Simulation summary

rev-vdW-DF2 predicts that Ru(cymene)(tmm) adsorbed on Ru(0001) precovered with 7.5 CO per nm² (1.59 nm² cell, cymene: p-cymene, tmm: trimethylenemethane) has a net atoms-in-molecules (AIM) charge of the adsorbate of 0.51 e, a ΔWF on adsorption of -1.77 eV and a wavenumber of the stiffest harmonic adsorbate mode of 3164 cm-1.
G0W0@ωB97X-D3(BJ)//ωB97X-D3(BJ) predicts that gaseous Ni(MeCp)F (name: fluoro(methylcyclopentadienyl)nickel) (remark: not checked against measurements) has a binding energy of occupied level 25, counted from the highest, with levels of like energy grouped of 18.4 eV, a binding energy of occupied level 26, counted from the highest, with levels of like energy grouped of 18.7 eV, a binding energy of occupied level 27, counted from the highest, with levels of like energy grouped of 22.0 eV, a binding energy of occupied level 28, counted from the highest, with levels of like energy grouped of 23.1 eV, a binding energy of occupied level 29, counted from the highest, with levels of like energy grouped of 24.4 eV and a binding energy of occupied level 30, counted from the highest, with levels of like energy grouped of 27.8 eV.
rev-vdW-DF2 predicts that the reaction Ir(EtCp)(CO)2* → Ir(cyclo[C(CHCH3)CHCHCHCH])(CO)2* + H* on Ir(111) precovered with 5.6 CO per nm² (1.61 nm² surface supercell) has a C–H distance in the transition state, breaking bond of 1.62 Å, a rigid-slab imaginary frequency at the first-order saddle point, given as a positive number of 608 cm-1, a net QTAIM charge on the adsorbate in the transition state of -0.05 e and a zero-point energy correction to the forward activation energy of -0.22 eV.
LAK on r²SCAN geometries predicts that a Ga atom (bonded to 4 O; 3.44 Å from the defect) at an O vacancy (charge +2; the missing O was bonded to 2 In and 1 Zn; nearest metals Zn at 2.3 Å, In at 2.3 Å, In at 2.8 Å, In at 3.1 Å and In at 3.2 Å) in In-Ga-Zn oxide (amorphous, 2:1:3 metal atomic ratio) (remark: such values missed their lab check; a learned potential made the glass) has a C_Q (e²qQ/h) of ⁷¹Ga of 15.1 MHz.
r²SCAN+rVV10 gives a free-standing (100) film of 6 cation layers cut from polar orthorhombic (Pca21) ZrO2 (polar axis c, 1×2 cell, bare, doped with 2 Sc for Zr and 1 O vacancy per 51 Å² cell, dopants in the outermost cation layer) (remark: this method missed its lab check; the doped film is only metastable; includes a rearrangement of a face with the dopants in the middle) an energy of segregation from the centre of the film (negative if favourable) of -0.548 eV per Sc.
binary-encounter-Bethe (BEB) theory on Hartree-Fock orbitals with an ωB97M-V threshold predicts that gaseous W(C2Me2)(CO)5 (name: (2-butyne)pentacarbonyltungsten) (remark: not checked against measurements) has a ⟨σ_ion v⟩ for Maxwellian electrons at kT_e = 2 eV of 1.4e-15 m³/s, a ⟨σ_ion v⟩ for Maxwellian electrons at kT_e = 3 eV of 7.5e-15 m³/s, a ⟨σ_ion v⟩ for Maxwellian electrons at kT_e = 5 eV of 3.8e-14 m³/s and a ⟨σ_ion v⟩ for Maxwellian electrons at kT_e = 10 eV of 1.8e-13 m³/s.
r²SCAN+rVV10 predicts that MoO2Cl2 adsorbed on Pt(111), with a quarter layer of O in fcc hollows (2×2) (coverage 0.94 per nm², intact) (remark: not checked against measurements; the program warned about an electronic state; a bond of the surface opens) has an E_ad (negative values indicate attraction to the surface) of -2.07 eV.
HISS predicts that interstitial H in non-crystalline SnO2 (structure 4, 156 atoms per cell) (remark: a learned potential made the glass; the activation energy is too high, to judge by measurements on In-Ga-Zn oxides) has an E_m (long-range, from the deepest site), q = +1 of 1.18 eV.
optB86b-vdW predicts that monolayer GaSe-type AlSe on a polar monolayer of CuInP2Se6 (√3×√3 on 1×1 cells, rotated by 30°, the polar layer strained to fit, the polar layer's dipole towards GaSe-type AlSe, which lies on its side with the Cu) (remark: not checked against measurements; sensitive to the choice of valence shells) has an E_b of 20.35 meV Å⁻² and a perpendicular distance between facing atomic planes of neighbouring layers of 3.230 Å.
PBEsol on HSE06 geometries gives osmium on the aluminum site in w-aluminum nitride (charge +2, spin 1/2, about Cs symmetry, nucleus: Al with 4 N at 1.85 to 1.98 Å, 2.99 Å from the atom with the most spin, mean of 2 alike) (remark: the isotropic part lacks core polarization) an isotropic ²⁷Al HFCC of 24.0 MHz and a ²⁷Al dipolar hyperfine coupling b (A_∥ = a_iso + 2b) of 2.69 MHz.
r²SCAN molecular dynamics gives the recoil ejection of H from the surface of initially clean Mo(110) surface with H at a coverage of 21.5 × 10¹⁴ cm⁻² (outermost H atom with 2 H-Mo bonds to the surface, recoil along the outward surface normal, 0.84 nm² cell, 0 K) (remark: not checked against measurements) an outward E_kin of H after escape (estimate for 2.728 eV recoil) of 0.09 eV and an outward E_kin of H after escape (estimate for 3.986 eV recoil) of 1.34 eV.
ωB97M-V//r²SCAN+rVV10 gives the ligand transfer F* + SnCl4 → Cl* + SnFCl3, which hands Cl to a top Hf atom (originally bonded to 5 F and 3 O) on fluorine-terminated m-HfO2(-111) with a F surface density of 18.3 nm⁻² (surface unit cell of 1.31 nm²) (remark: not checked against measurements; the starting site has a lower form; the surface is metastable, as it has a lower form) a ΔE of the deepest bound state found vs. the separated reactants of -0.79 eV and a reaction energy from the most strongly bound state found to the separated products of 1.53 eV.
DFT (PBEsol) gives the band of the N-H stretch of hydrogen-bonded NH2 bonded to Si (the higher in wavenumber of 2 such; one mode per cell) at the reacting site after the step N-HfCl(NH2)2* + NH3 → N-Hf(NH2)3* + HCl (earlier: HfCl4 binds at N-H and loses Cl as HCl, then NH3 replaces the grafted group's Cl with NH2, releasing HCl (twice)) on β-Si3N4(0001) with NH2 and NH coverages of 6.0 and 6.0 nm⁻² (1.5 nm² supercell) (remark: the product may have lower forms) a ⟨d⟩ of the stretching bonds of 1.041 Å.
rev-vdW-DF2 predicts that the band of the O-H stretch of OH bonded to Si (one mode per cell) at the reacting site after the step Ge-O-H* + HfCl4 → Ge-O-HfCl3* + HCl (earlier: GeCl4 binds at O-H and loses Cl as HCl, then H2O replaces the grafted group's Cl with OH, releasing HCl (three times)) on (101) surface of α-cristobalite SiO2 with 4.9 Q³ silanols/nm² (1.6 nm² supercell) (remark: not checked against measurements; the product may have lower forms) has an IR intensity per cell with the field normal to the surface of 4.8 km/mol.
PBEsol ΔSCF on r²SCAN+rVV10 geometries gives an O atom (in C4H10AlO; bonded to C and Al) of reacted AlMe2(OiPr) (split into C4H10AlClO (with Cl from the slab, with no bond to the surface) and CH3 (on Si)) on Si(111) slab with every first-layer Si singly terminated by Cl (adsorbed at an areal density of 0.87/nm²) (remark: not checked against measurements; other products may be lower) a ΔE_B(O 1s) relative to gas-phase Al(CH3)2(OiPr) (O bonded to C and Al) of -0.51 eV.
r2SCAN meta-GGA gives silicon carbide (F-43m) (isotropic in-plane tensile strain, (111) orientation, out-of-plane lattice spacing optimized) a strain along the plane normal under 24% biaxial strain of -2.8 % and a strain along the plane normal under 26% biaxial strain of -3.0 %.
r²SCAN ΔSCF predicts that an In atom (with a share of the trapped electrons; neighbours O at 2.11, 2.15 and 2.17 Å; nearest metal In at 2.71 Å; 2.01 Å from the defect) at an O vacancy with one H 3.7 Å away (charge -1; as H on metal; the missing O was bonded to 2 In and 1 Ga; the metals nearest to the vacant site are In at 2.0 Å, In at 2.0 Å, In at 3.4 Å, In at 3.4 Å and In at 3.5 Å) in amorphous In-Ga-O with In:Ga = 3:1 (remark: not checked against measurements; a learned potential made the glass; metals trap two of the electrons, and in HSE06 such forms are almost never as stable as charge +1; without the cell's charged background, about 0.2 eV higher per unit of positive charge) has an E_B(In 3d) − ⟨E_B(In 3d, defect-free film)⟩ of -0.13 eV.
optB88-vdW//rev-vdW-DF2 gives dissociation of Al(Me-amd)Cl2* into AlCl2* and Me-amd* on NiAl(100) with Al termination (Me-amd: N,N'-dimethylacetamidinate) (remark: this method puts whole depositions too far uphill) a reaction energy for separately adsorbed reactants and products of 0.40 eV.
r²SCAN on r²SCAN+rVV10 geometries gives HfS2 (P-3m1) with V on 2.08% of the Hf sites (3.1×10²⁰ cm⁻³) (bulk layered crystal, periodic array of neutral dopants, at the undoped r2SCAN+rVV10 lattice, no spin-orbit coupling) (remark: not checked against measurements) a projection of the CBM state onto V of 2.3 % and a spin splitting at the bottom of the conduction band (E_minority − E_majority) of -0.001 eV.
HSE06 ΔSCF on r²SCAN geometries predicts that a Ga atom (neighbours O at 1.83, 1.83 and 1.85 Å; H at 1.62 Å; nearest metal Ga at 2.97 Å; 1.62 Å from the defect) at an O vacancy holding two H (charge 0; as two H on metals; the missing O was bonded to 1 In and 3 Zn; nearest metals Zn at 1.8 Å, In at 1.9 Å, Zn at 2.0 Å, Zn at 3.2 Å and Zn at 3.2 Å) in InGaZnO4 (amorphous, low density, 4.75 g/cm³) (remark: not checked against measurements; a learned potential made the glass; includes a lasting rearrangement of the glass) has an E_B(Ga 2p) − ⟨E_B(Ga 2p, defect-free film)⟩ of 0.09 eV.
rev-vdW-DF2//r²SCAN+rVV10 predicts that the reaction CH3* + H* → CH4(g) (recombinative desorption) at two bonded surface atoms (Ga-CH3 and N-H) on otherwise uncovered (110) surface of GaAs (surface cell area 1.35 nm²) (remark: r2SCAN+rVV10 missed its lab check on barriers) has an energy barrier of 1.97 eV and an E_a,rev (from adsorbed products) of 1.37 eV.
r²SCAN+rVV10 predicts that an isolated ZnO(10-10) slab of 6 cation planes built from the P6_3mc wurtzite phase (1 Mg_Zn in a bare 2×1 cell of 34 Å², dopants in the first cation layer) (remark: not checked against measurements) has a solution energy (taking up rock-salt MgO and giving off wurtzite ZnO) of 0.233 eV per Mg and a doping-induced shift of the dopant-side vacuum level relative to the far-side vacuum level of 0.00 eV.
B2GP-PLYP-D3(BJ)//ωB97X-D3(BJ) gives the gas-phase dissociative ionization e⁻ + Co(CO)2(NO)(py) → Co(CO)2(py)⁺ + NO + 2 e⁻ (py: pyridine) (remark: not checked against measurements) a 0 K thermochemical limit for the reaction of 7.21 eV.
r²SCAN+rVV10 predicts that the reaction Al(CH3)3(g) → Al(CH3)2* + CH3* (dissociative adsorption) at the two atoms of one dimer (bare As and bare As) on clean AlAs(001)-c(4×4)β (the dimer is the middle one of its block, 1.28 nm² cell) (remark: its k-points omit Γ, so the gap may be too wide) has a vacuum-aligned highest occupied eigenvalue of the initial slab of -5.33 eV and an energy of the slab's lowest unoccupied state relative to the vacuum level before reaction of -4.15 eV.